Simulation summary

β-phase Ga2O3 (C2/m) at a doping level of 3.2×10²¹ cm⁻³ (P substituting for 8.33% of the Ga atoms) (periodic array of neutral dopants, site beside 4 O, at the undoped r2SCAN lattice, site symmetry m) was studied in r2SCAN (remark: not checked against measurements; another form is close in energy, and other methods may prefer it), where its average first-shell distance around phosphorus equals 1.992 Å, its minimum nearest-neighbor bond length d_min of P equals 1.568 Å, its largest first-shell P–neighbor separation equals 3.146 Å, its shift of P away from its nominal lattice site equals 1.08 Å, its average nearest-neighbor distance of the replaced atom in the undoped crystal equals 1.847 Å and its ⟨Δa/a⟩ expected on full cell relaxation equals 0.227 %.